DFT results

r²SCAN run on a-InGaZnO (In:Ga:Zn = 1:1:2), 11 O atoms (those within 4 Å of the defect) at an O vacancy (charge +2; the missing O was bonded to 2 In and 1 Ga; nearest metals In at 2.3 Å, In at 2.3 Å, Ga at 3.2 Å, Ga at 3.3 Å and Ga at 3.3 Å) (remark: not checked against measurements; a learned potential made the glass; includes a lasting rearrangement of the glass; without the cell's charged background, about 0.2 eV higher per unit of positive charge) finished: average initial-state O 1s core-level binding energy shift relative to the same atoms in the defect-free structure = 0.18 eV
HSE06 on r2SCAN geometries run on amorphous In-Ga-Zn oxide (In:Ga:Zn = 2:3:1), O atom (bonded to 1 In and 2 Ga; 2.36 Å from the defect) at an O vacancy with one H 2.6 Å away (charge -1; as H on metal; the missing O was bonded to 3 In; the metals nearest to the vacant site are In at 1.5 Å, In at 2.0 Å, In at 2.3 Å, Ga at 3.1 Å and Zn at 3.2 Å) (remark: such values missed their lab check; a learned potential made the glass; metals trap two of the electrons, and in HSE06 such forms are almost never as stable as charge +1) finished: ¹⁷O quadrupole coupling constant (C_Q) = 5.16 MHz
r²SCAN run on zinc-blende ZnSe (F-43m), Ti on Zn's site, net spin 1 μB at charge +1 and 2 μB at charge 0 (remark: such values missed their lab check) finished: E(q = +1, Req of q = 0) − E(q = +1, Req of q = +1) = 0.27 eV, Huang–Rhys factor for lattice relaxation after the charge-state change 0 → +1, evaluated in charge state +1 = 12, accepting-mode phonon energy ħΩ for charge state +1, along the +1/0 configuration coordinate = 21 meV, E(q = 0, Req of q = +1) − E(q = 0, Req of q = 0) = 0.27 eV, Huang–Rhys factor for lattice relaxation after the charge-state change +1 → 0, evaluated in charge state 0 = 12, accepting-mode phonon energy ħΩ for charge state 0, along the +1/0 configuration coordinate = 21 meV
harmonic transition-state theory on rev-vdW-DF2 run on the reaction SiCl3N(CH3)2* → N(CH3)2* + SiCl3* on Si-terminated HfSi(210) (axes b < c < a) (remark: this method missed its lab check on barriers; only an estimate, as no saddle converged; further bonds break past the saddle) finished: log10 k_fwd (s⁻¹) at 200 °C = 12.5, log10 k_fwd (s⁻¹) at 300 °C = 12.5, log10 k_fwd (s⁻¹) at 400 °C = 12.5, log10 of the reverse rate constant in s⁻¹ at 300 °C, per site at unit coverages = -0.8, common logarithm of the reaction probability per molecule striking the surface from the gas at 300 °C = 0.0
HSE06 on r2SCAN geometries run on amorphous indium-gallium oxide (1:1 In:Ga), O atom (bonded to 1 In and 2 Ga; 2.94 Å from the defect) at an O vacancy holding one H (charge +1; as H on metal; the missing O was bonded to 1 In and 2 Ga; nearest metals Ga at 1.6 Å, In at 2.1 Å, Ga at 2.1 Å, In at 3.5 Å and Ga at 3.7 Å) (remark: such values missed their lab check; a learned potential made the glass) finished: ¹⁷O quadrupole coupling constant (C_Q) = 4.53 MHz
DD-RSH-CAM run on orthorhombic Sb2Se3 (Pnma), F on Se's site, on the 4c site with 3 Sb neighbours at a mean 2.87 Å (remark: this method missed its lab check) finished: charge-state transition level (-1/+1) referenced to the VBM = 1.11 eV, charge-state transition level (-1/+1) under the CBM = 0.26 eV
rev-vdW-DF2 on r2SCAN+rVV10 geometries run on non-crystalline LaAlO3, reaction La-O + H2 → La-H + H-O of one molecule with one La-O bond, at a representative 2.68 Å La–O bond, with the attacked La coordinated by 6 O, and the leaving O by 1 Al and 3 La at 92°, 100° and 141° to that bond (remark: the same calculation in r2SCAN+rVV10 missed its lab check on reaction energies; a learned potential made the glass; other bonds change too; the search is unsure in glasses with a metal; the attacked bond doesn't fully break) finished: E(product) − E(empty glass) − E(free molecule) = 1.55 eV
transition-state theory on RPBE//r2SCAN+rVV10 run on H-terminated InN(0001) apart from the reaction site, reaction InCH3(g) + NH2* → NH(InH(CH3))* (insertion in a surface bond) at a surface In atom, 3/4 ML H, with an H-terminated In neighbour, 1.30 nm² supercell (remark: not checked against measurements; a higher saddle may lie on the way; the path was followed in a higher electronic state; the surface rearranged as it relaxed) finished: log10(k/s⁻¹) from the adsorbed state at 400 °C = -2.4, log10(k/s⁻¹) from the adsorbed state at 550 °C = 0.4, log10(k/s⁻¹) from the adsorbed state at 700 °C = 2.4
r2SCAN+rVV10 run on SnS-type single-layer SiGeSeTe (top sublayer Si + Se, bottom sublayer Ge + Te), concerted switching of the whole cell at fixed lattice vectors, s the path length through all atomic coordinates (remark: not checked against measurements; the gap closes away from the polar form, so it's sensitive to the k-mesh) finished: E(s = 0.19 Å) − E_initial = 75.0 meV per 4-atom cell, E(s = 0.43 Å) − E_initial = 257.2 meV per 4-atom cell, E(s = 0.61 Å) − E_initial = 326.3 meV per 4-atom cell, E(s = 0.83 Å) − E_initial = 451.0 meV per 4-atom cell, E(s = 1.04 Å) − E_initial = 513.9 meV per 4-atom cell, E(s = 1.24 Å) − E_initial = 420.7 meV per 4-atom cell
r²SCAN run on W_Ga-doped α-Ga2O3 (R-3c) at 3.12% Ga-site occupancy (1.3×10^21 cm^-3), periodic array of neutral dopants, at the undoped r2SCAN lattice, a competing form, site symmetry 3 (remark: not checked against measurements) finished: relative energy with respect to the preferred configuration with site symmetry 3 = 1.63 eV, average W nearest-neighbor distance = 2.050 Å, smallest first-neighbour distance around tungsten = 2.016 Å, longest W nearest-neighbor bond length = 2.084 Å, off-site displacement of the tungsten atom = 0.05 Å
HSE06 run on zincblende boron nitride, boron on the nitrogen site, charge 0, spin 1, about Cs symmetry, nucleus: B with 3 N at 1.55 to 1.58 Å and 1 B at 1.59 Å, 1.59 Å from the atom with the most spin (remark: the ground state is unsure) finished: e²qQ/h for ¹¹B = -2.25 MHz, electric field gradient asymmetry parameter = 0.13, net unpaired spin inside the atomic Voronoi polyhedron = 0.018 electrons, local s-channel spin population (PAW-sphere projection) = -0.002 electrons
r2SCAN ΔSCF on r2SCAN+rVV10 geometries run on bare amorphous Al2O3, surface Al atom (bonded to 4 O, and to O of the adsorbate; 1.1 Å below the adsorbate-free surface's top heavy atom) beside intact adsorbed MeOH, coverage 0.90 per nm² (remark: one small patch, and a learned potential made the glass; its calibration, in a metal, may not carry over; at best metastable, as a reacted form is lower) finished: Al 2p3/2 binding energy (referenced to the vacuum level of the adsorbate-free surface, calibrated to one measured line) = 80.43 eV
r2SCAN+rVV10 run on bare Ge(100), with buckled dimers (p(2×2)), C atom (in C5H5; bonded to H and 2 C; C-C 1.41 to 1.45 Å; one of 2 alike) of the adsorbed product of the step MgCp2 → Mg(C5H5)* + C5H5*, coverage 0.78 per nm² (remark: the product may have lower forms) finished: C–H bond length = 1.09 Å, z − z(top heavy atom of the adsorbate-free surface) = 1.5 Å
r2SCAN on HSE06 geometries run on wurtzite GaN (P63mc), Fe on Ga's site next to Sc on Ga's site, charge +1, spin 2, about C1 symmetry, nucleus: N with 1 Fe at 1.94 Å and 3 Ga at 1.96 to 1.97 Å, 1.94 Å from the atom with the most spin, mean of 2 alike (remark: in a test radical the isotropic part was over 25% off the all-electron value) finished: isotropic part of the nitrogen-14 hyperfine tensor = 8.44 MHz, ¹⁴N anisotropic hyperfine constant b (A∥ = a + 2b) = 1.62 MHz
finite-field PBEsol run on otherwise H-covered Si(110), those unreacted Ge-H bonds that were held in place (1 per cell) around the step SiH2Cl* → SiH* + HCl(g) (at two bonded surface atoms (Ge-SiH2Cl and Ge-H)), 1.3 nm² cell (remark: not checked against measurements; the product may have lower forms; each bond is taken as a local mode) finished: summed IR stretch intensity (after the step, E ⊥ surface) = 10 km/mol
r2SCAN+rVV10 run on polar Pca2₁ HfO2 with anion-site N at 3.12% and charge-compensating O vacancies at 1.56% of the O sites, Hf32O61N2 supercell, -2% biaxial strain in the (001) film plane finished: crystallographic density = 10.782 g/cm³, effective polar vibrational mode frequency = 333 1/cm
r2SCAN+rVV10 run on α-cristobalite SiO2 (101) slab, NH2 coverage 4.9 nm⁻², etch step (*O)2SiF2 + HF(g) + HF(g) → (*O)SiF3 + *OH + HF(g) (HF breaking the Si-O back bond, with a second HF as the proton's relay; once the site has reacted with 1 HF), A_cell = 1.63 nm² (remark: the surface is metastable, as it has a lower form) finished: highest occupied orbital energy of the initial slab on the absolute vacuum scale = -6.10 eV, lowest unoccupied level of the slab relative to the vacuum level before reaction = -0.73 eV, slab HOMO energy vs. vacuum after reaction, with any gas-phase product removed = -5.97 eV, position of the slab's lowest empty electronic level after the step and loss of any gaseous product (vacuum level set to zero) = -0.77 eV
TASK on r2SCAN+rVV10 geometries run on a shorted capacitor of polar (Pca21) HfO2 (111) between Ru(0001) electrodes, 6 cation planes thick, hcp Ru strained to fit the film, abrupt single-domain model, polarization counted from cubic fluorite, with 1/2 O removed and 1/2 F added for each outermost cation at its top interface, polarized away from the top interface (remark: the same calculation in HSE06 missed its lab check) finished: n-type SBH (polarization away from the interface) = 2.35 eV, n-type SBH (polarization into the interface) = 2.86 eV, φBp at the interface where P points from the electrode into the film = 3.48 eV, hole barrier height for polarization directed toward the interface = 2.96 eV
r2SCAN + Landauer transport run on Cl at the (114)[1-10] Σ9 STGB of bcc W, interstitial solute, areal density 1.17 nm⁻² (remark: this method missed its lab check on pure metals' clean boundaries; may not be converged) finished: impurity-induced excess boundary resistance (resistance × area) = 0.17 fΩ m², specific resistance = 1.49 fΩ m², average reflection probability R = 56.5 %, Landauer G/A = 0.3786 ×10¹⁵ S/m²
r2SCAN ΔSCF on r2SCAN+rVV10 geometries run on bare CoSi2(111) slab whose topmost trilayer is Si–Co–Si, surface Co atom (bonded to 7 Si, and to Cl of the adsorbate; 0.5 Å below the adsorbate-free surface's top heavy atom; one of 2 alike) beside intact adsorbed MoCl5, adsorbate coverage of 0.91 per nm² (remark: its lab check passed, but had no case like this; at best metastable, as a reacted form is lower) finished: Co 2p3/2 chemical shift referenced to the substrate's own Co 2p3/2 line = -0.28 eV, Co 2p3/2 initial-state shift vs. the substrate line = -0.10 eV, Co 2p3/2 final-state shift vs. the substrate line = -0.18 eV
LAK on r2SCAN geometries run on ZnO (P63mc) with V on 6.25% of the Zn sites (2.6×10²¹ cm⁻³), periodic array of neutral dopants, at the undoped r2SCAN lattice, no spin-orbit coupling (remark: not checked against measurements) finished: average energy above EV of the second-lowest majority-spin V d-derived level in the CB = 3.86 eV, lowest energy of the second-lowest majority-spin V d-like level lying in the conduction band, measured from the valence-band maximum = 3.72 eV, second-lowest majority-spin V d CB-level top, E − E_VBM = 4.21 eV, electron occupancy of the next-to-lowest majority-spin V d level lying in the conduction band = 0.0 %, share on V of the second-lowest majority-spin V d level in the conduction band = 71 %
PBEsol ΔSCF on r2SCAN geometries run on amorphous Al2O3 sandwiched between TaN(001) electrodes, mean line of the regular Al atoms 3 to 5.5 Å from the metal in the amorphous Al2O3 in a stack (remark: one small model of the interface; the stack has a lower, rebuilt form; the oxide's binding energies are probably too high) finished: Al 2p CEBE (zero at EF, scale calibrated to one measured line) = 75.96 eV
optB86b-vdW on r2SCAN geometries run on niobium carbide (NbC) (Fm-3m), cadmium diffusing by the vacancy mechanism, occupying the Nb lattice site, associated with a missing Nb atom (remark: the same calculation in r2SCAN missed its lab check; an upper bound) finished: activation energy of diffusion at a fixed vacancy concentration = 3.58 eV
HSE06 run on Ge monovacancy in the vicinity of the Si0.75Ge0.25(110)/SiO2 interface with Si0.75Ge0.25 epitaxially strained to Si, 4.6 Å into the Si0.75Ge0.25 from interface 2, at a site bonded to 4 Si, Fermi level at the VBM of Si0.75Ge0.25, against Ge (remark: one site in one model; not checked against measurements) finished: formation energy of the defect with charge q = -2 = 4.32 eV
RPBE run on Ni_3 cluster on the bare TiSi2(001) surface of the C54 phase, putative ground state, reactive adsorption included (remark: the same calculation in r2SCAN+rVV10 missed its lab check; may include a change of the surface itself; it reacts with the surface, and a lower structure may well be missing; the thin slab distorts; the surface is metastable, as it has a lower form) finished: binding energy per atom relative to isolated adatoms (positive = bound) = 0.17 eV, energy per atom relative to the bulk metal = -0.74 eV, energy released per atom on forming the adsorbed cluster from free gas-phase atoms (positive if exothermic) = 4.88 eV
r2SCAN molecular dynamics run on tungsten diselenide (WSe2), Se PKA, 2H phase, CN = 3 (W), 150-atom supercell, T = 0 K, r2SCAN+rVV10 lattice parameters, v₀ ∥ [0.8 -1 0.2 -0.14], 60° from a bond axis, miss distance 1.5 Å to the Se atom 3.0 Å ahead, single MD trajectory, 15.7 eV PKA (remark: may be off, as a trajectory didn't conserve energy well) finished: kinetic energy of the primary knock-on atom at 697.46 fs = 0.06 eV, kinetic energy of the primary knock-on atom at 1042.46 fs = 0.03 eV
RPBE//rev-vdW-DF2 run on the reaction Ir(MeCp)(cod)* → Ir(MeCp)* + cod* on Ir(211) precovered with 1.1 (MeCp) per nm², 1.82 nm² cell, cod: 1,5-cyclooctadiene (remark: DFT didn't follow the whole path; it binds differently on the clean surface; the clean surface's value is doubtful) finished: ETS(covered) − ETS(clean), both relative to the gas phase = 1.21 eV
rev-vdW-DF2 run on Ru(acac)2 adsorbed on Al-terminated RuAl(100) precovered with 13.6 O per nm², 1.61 nm² cell, acac: acetylacetonate (remark: this method missed its lab check on clean surfaces; the surface itself rearranges; the layer rearranges into a lower form than its reference; an adsorbed state may be short-lived; the layer has a lower arrangement that the search missed; the search may have missed a lower arrangement of the layer; may include a further rebuilding of the surface) finished: E_f (vs. Ru(s), CH4(g), H2O(g), H2(g)) = 10.17 eV
DD-RSH-CAM run on ordered AlSb0.125As0.875 (F-43m), fluorine interstitial defect, ordered phase of the alloy (remark: a lower state may be missing; this method missed its lab check) finished: highest stable charge q = 1 e, lower end of the stable charge-state range = -1 e
PBEsol on HSE06 geometries run on cubic gallium phosphide, oxygen dopant on a phosphorus site paired with a tellurium dopant on a phosphorus site, charge +1, spin 1/2, about C1 symmetry, nucleus: Ga with 3 P at 2.36 to 2.37 Å, with the most spin (remark: this charge is never the stable one; the isotropic part lacks core polarization) finished: gallium-69 contact hyperfine constant = 1192 MHz, axial hyperfine coupling constant b of ⁶⁹Ga (with A∥ = a + 2b) = 64.8 MHz
HSE06 run on Ti_W in free-standing monolayer 2H-WS2 under 2% biaxial compressive strain (remark: a lower bound, as the guest's own compounds aren't counted; not checked against measurements) finished: defect formation energy in the neutral charge state, W-rich limit, hcp Ti reference = 0.00 eV, defect formation energy in the neutral charge state, S-rich limit, hcp Ti reference = -2.70 eV
r2SCAN+rVV10//rev-vdW-DF2 run on the reaction Mo(NH3)P(PF3)3* → MoP(PF3)3* + NH3* on Mo/N-terminated β-Mo2N(001) (remark: this method puts whole depositions too far uphill; the program warned about an electronic state) finished: surface reaction energy ΔE, each adsorbate in its own cell = -0.98 eV